Calculated properties

Crystal & Symmetry & System & Theory & Remark & Result \\
\hline
AgCa$_{2}$O$_{6}$I & R3 & Pd atom occupying an Ag lattice site (Pd$_{Ag}$), on 1 of 4 sublattice sites & PET-OMat-S (machine-learned potential) & - & substitution energy E$_{sub}$ 1.19 eV \\
HgCaBr$_{2}$ & R$\bar{3}$m & (11$\bar{2}$0) slab, slab thickness = 18.7 Å & DFT (PBEsol) & doubtful: the cells may differ in a second way, such as a distortion that only some of them made, so their differences needn't come from the stated change & computed smallest valence-to-conduction band gap at the same k-point 1.696 eV \\
AgLaOSe & P4/nmm & - & HSE06 hybrid DFT & - & computed largest gap near E$_{F}$ 2.181 eV; computed occupied-unoccupied gap 2.181 eV \\
Ga$_{4}$Co$_{3}$ & R$\bar{3}$m & (0001) slab, slab thickness = 6.4 Å & HSE06 hybrid DFT & - & computed bandgap 0.00 eV \\
stannite CdCu$_{2}$GeS$_{4}$ & - & - & SCAN+rVV10 & - & harmonic average of the effective mass of holes over crystal directions 0.325 mₑ; median optical transition energy 4.645 eV \\
Co$_{8}$Nb$_{3}$Ti & P3m1 & neutral Nb vacancy defect (Vac$_{Nb}$) (next to 12 Co and 4 Nb), 36-atom host supercell & r2SCAN meta-GGA & doubtful & near-Fermi-level density of states (DOS, window half-width ≈ 0.4 eV) 1.192 states/eV per atom; near-E$_{F}$ spin polarization -20.09 %; total spin moment per cell 34.64 Bohr magnetons; largest atomic spin magnetic moment 1.788 Bohr magnetons \\
ScAgSn & P63mc & (10-10) surface, 11.8 Å film & HSE06 hybrid DFT & doubtful: it includes the strain energy of another functional's geometry & surface energy per unit area 1.31 J/m² \\
ZnCu$_{2}$GeS$_{2}$Te$_{2}$ & Fmm2 & Ga atom occupying a Ge lattice site (Ga$_{Ge}$), on 1 of 4 sublattice sites & r2SCAN meta-GGA & - & unit-cell edge length a 7.789 angstrom; cell length b 8.105 angstrom; cell length c 11.44 angstrom; avg. dopant–NN distance (4 neighbors) 2.458 angstrom; volumetric strain based on volume per atom -0.327 % \\